BiSbSSeTe (C2/m)
functional: HSE06+D3(BJ)
remark: doubtful: it includes the strain energy of another functional's geometry
excess enthalpy over a mechanical mixture of C2/m Sb2SSeTe and C2/m Bi2SSeTe: -8.656 meV per atom